At the r²SCAN+rVV10 level, a freestanding HfO2 membrane with (001) faces and 6 cation layers, derived from the polar oIII polymorph (Pca2_1) (Ti-doped in the outermost cation plane of the positive polar face, 1 Hf replaced per 1×2 cell of 52 Å², 2 OH⁻ per cell added to that face and 2 H⁺ to the negative face, polar axis c) (remark: not checked against measurements) shows a mean Ti ECoN of 4.1, a ⟨d_bond⟩ of Ti of 1.864 Å, a mean QTAIM charge of Ti of 2.26 e and a bond-vector change averaged over bonds far from the dopants of 0.00 Å.